Simulation summary

Compound & Symmetry & Case & Theory & Remark & Result \\
\hline
Ru2Al3 & I4/mmm & +1.5% uniaxial strain along [100] & GGA-PBEsol & - & calculated E_gap 0.00 eV \\
SrMnTeO6 & P312 & - & GGA-PBEsol & - & average electron effective mass 0.90 m₀ \\
Pt3SeS3Te2 & P3m1 & P3m1 order with 0% unlike pairs & PET-OMAD-S (machine-learned potential) & doubtful: it includes the strain energy of another functional's geometry & E − E(P3m1 order, 33% unlike pairs) 10.33 meV per atom \\
PtAuAg2 & R-3m & +2.4% uniaxial strain along [0001] & EAM (force field) & - & energy relative to the unstrained structure 3.545 meV per atom; uniaxial normal stress (compression negative) 2.914 GPa \\